crystal & case & theory & remark & result \\
\hline
polar orthorhombic (Pca21) ZrO$_2$ with Y on 3.12% of the cation sites and Cl on 1.56% of the anion sites & zero stress, single Zr$_{31}$YO$_{63}$Cl SQS, homogeneous polarization switching via the tetragonal phase & LDA & not checked against measurements & switching barrier 45.2 meV per formula unit; energy of the reversed state relative to the start, with the dopants left in place 5.6 meV per formula unit; spontaneous polarization (half the charge switched along c) 55.3 μC/cm² \\
the reaction Ru(EtCp)2* → Ru(cyclo[C(CHCH3)CHCHCHCH])(EtCp)* + H* on Al-terminated RuAl(100) precovered with 1.2 (EtCp) per nm² & 1.61 nm² cell & RPBE//rev-vdW-DF2 & the layer rearranges into a higher form than its reference, and a lower one may exist; the search may have missed a lower arrangement of the layer & energy of the transition state relative to the gas-phase reactant 2.80 eV; energy of the transition state less that on the clean surface, both relative to the gas 0.98 eV \\
gaseous SiCl3(OPh) & name: trichloro(phenoxy)silane & G0W0@ωB97X-D3(BJ)//ωB97X-D3(BJ) & - & binding energy of occupied level 13 (counted from the highest, with levels of like energy grouped) 14.9 eV; binding energy of occupied level 14 (counted from the highest, with levels of like energy grouped) 15.0 eV; binding energy of occupied level 15 (counted from the highest, with levels of like energy grouped) 15.4 eV; binding energy of occupied level 16 (counted from the highest, with levels of like energy grouped) 15.6 eV; binding energy of occupied level 17 (counted from the highest, with levels of like energy grouped) 16.1 eV; binding energy of occupied level 18 (counted from the highest, with levels of like energy grouped) 16.6 eV \\
reaction Cu(dmap)2* + H* → Cu(dmap)* + Hdmap* on Al-terminated θ-CuAl2(001) & Hdmap: 1-dimethylamino-2-propanol, dmap: 1-dimethylamino-2-propoxide & rev-vdW-DF2 & this method puts whole depositions too far uphill; a bond is so stretched that an adsorbate may be little more than its pieces & reaction energy (each species adsorbed separately) 0.29 eV \\